Calculated properties

- Sn2In2Au in I4/mmm, using the CuIn2Sn2 cell parameters: optB88-vdW calculated band gap E_g 0.00 eV
- ZnSiO3 in Ibam, +2.4% uniaxial strain along [001]: GGA-PBEsol calculated band gap E_g 3.27 eV